LiAlSeS in #25 by HSE06 hybrid DFT → calculated least direct gap 3.40 eV
Zn2Mn3O8 in #186 by HSE06 hybrid DFT → calculated least direct gap 3.21 eV, density 5.32 g/cm³, energy above competing phases 16 meV/atom [measured: Zn2Mn3O8 (ordered spinel): density = 5.06 g/cm³ (X-ray density)]